Tl2Cu3CrF12 in C2/m by r²SCAN+U => Cr-projected spin moment magnitude from a calculation with spin-orbit coupling 2.33 Bohr magnetons, total spin magnetic moment with spin-orbit coupling 1.00 μB per formula unit